DFT results

With transition-state theory on rev-vdW-DF2//r²SCAN+rVV10, we obtain for the reaction O-H* + MoCl5 → O-MoCl4* + HCl at a full inhibitor layer of (dimethylamino)dimethyl(octyl)silane (bound by SiMe2(nOct)(NMe2) + H* → SiC10H23* + C2H7N; 2.8 per nm²) on OH-terminated amorphous SiO₂ (4.1 OH nm⁻²) (1.45 nm² periodic slab, gas held at 10 Pa) (remark: not checked against measurements; a higher saddle may lie on the way; an unconfirmed saddle; one patch of a glass that a learned potential made; the separated products may be too high; the slab has a lower form; with estimated vibrations) a log10 of the net rate per site in s⁻¹, ignoring competing reactions (250 °C) of -28.0, a log10 of the net rate per site in s⁻¹, ignoring competing reactions (400 °C) of -21.9 and a log10 of the net rate per site in s⁻¹, ignoring competing reactions (550 °C) of -18.0.
With transition-state theory on optB88-vdW//r²SCAN+rVV10, we obtain for the reaction Mo(CO)6 → Mo(CO)5* + CO* at a full inhibitor layer of trimethoxy(phenyl)silane (bound by SiPh(OMe)3 → SiC8H11O2* + CH3O*; 1.1 per nm²) on TiN(100) (clean surface) (1.78 nm² periodic slab, gas held at 10 Pa) (remark: not checked against measurements; from a constrained structure, not a true saddle; the product can fall back, so it assumes a further step that takes 1 s; with estimated vibrations) a log10 of the net rate per site in s⁻¹, ignoring competing reactions (250 °C) of 1.7 and a log10 of the net rate per site in s⁻¹, ignoring competing reactions (350 °C) of -1.1.